Within r2SCAN, hexagonal LuCuAl (P6̄2m) is found to have a L* of 78, an a* value of 1, a CIE 1976 b* coordinate of -1 and a CIELAB chroma C* of 1.
Within r2SCAN, tetragonal ZrRh₂Si₂ (I4/mmm) is found to have a L* of 78, an a* value of 0.00, a CIE 1976 b* coordinate of 10 and a CIELAB chroma C* of 10.
Sr3Ni2Sn3 (C2/m) was studied in r2SCAN, where its L* equals 75, its a* value equals 3, its CIE 1976 b* coordinate equals 9 and its CIELAB chroma C* equals 10.
monoclinic MgSn₅ (C2/m) was studied in r2SCAN, where its L* equals 94, its a* value equals 0.00, its CIE 1976 b* coordinate equals 0.00 and its CIELAB chroma C* equals 0.00.
orthorhombic MgCuAl (Imma) was studied in r2SCAN, where its L* equals 88, its a* value equals 0.00, its CIE 1976 b* coordinate equals 0.00 and its CIELAB chroma C* equals 0.00.
MgAgZn (Immm) was studied in r2SCAN, where its L* equals 87, its a* value equals 1, its CIE 1976 b* coordinate equals -3 and its CIELAB chroma C* equals 3.
Within r2SCAN, tetragonal Fe₆NiIr (P4/mmm) is found to have a L* of 82, an a* value of -2, a CIE 1976 b* coordinate of 6 and a CIELAB chroma C* of 7.
orthorhombic Ca₃SbP (Pmma) was studied in r²SCAN+rVV10, where its L* equals 67, its a* value equals -2, its CIE 1976 b* coordinate equals -1 and its CIELAB chroma C* equals 2.
Within r2SCAN, orthorhombic Ba₈RhPdPt₂ (Cmmm) is found to have a L* of 69, an a* value of 6, a CIE 1976 b* coordinate of 9 and a CIELAB chroma C* of 11.
hexagonal LaHfB₄ (P6/mmm) was studied in r2SCAN, where its L* equals 76, its a* value equals -3, its CIE 1976 b* coordinate equals 2 and its CIELAB chroma C* equals 4.
orthorhombic SrYAg₁₀ (Pmmm) was studied in r2SCAN, where its L* equals 90, its a* value equals -2, its CIE 1976 b* coordinate equals 13 and its CIELAB chroma C* equals 13.
orthorhombic Rh₆ZnIn₅ (Cmmm) was studied in r2SCAN, where its L* equals 77, its a* value equals 0.00, its CIE 1976 b* coordinate equals 5 and its CIELAB chroma C* equals 5.